DFT results

PBEsol ΔSCF on r2SCAN+rVV10 geometries predicts that a surface Ir atom (bonded to 9 Ir, and to Cl and Si of the adsorbate; 0.1 Å above the adsorbate-free surface's top heavy atom) beside reacted Si2Cl6 (split into Cl2Si (on Ir), Cl3Si (on Ir) and Cl (on Ir)) on bare Ir(111) surface (at a coverage of 0.98/nm²) (remark: its lab check passed, but had no case like this; other products may be lower) has a core-level Ir 4f7/2 binding energy (from the Fermi level, calibrated to one measured line) of 60.48 eV and a core-level Ir 4f7/2 binding-energy shift (relative to the substrate's own line) of -0.32 eV.